Computed values

compound, symmetry, system, method, remark, highest phonon wavenumber at q = 0 (without LO–TO splitting) [cm-1]
NbZr2C, #63, +3% biaxial strain parallel to (010), GGA-PBEsol, without LO-TO splitting, 474